First-principles data

Crystal & Space group & Theory & Calculated E$_{gap}$ [eV] \\
\hline
Cd$_{3}$BeTe$_{4}$ & I$\bar{4}$2m & DFT-HSE06 & 2.00 \\